Calculated properties

With PBEsol, we obtain for Ba2TiSnO6 (P4/mmm) a CBM effective mass of 0.39 m0. Calculations on Hg2 K1 P1 Se4 (I222) with rSCAN yield a CBM effective mass of 0.14 m0.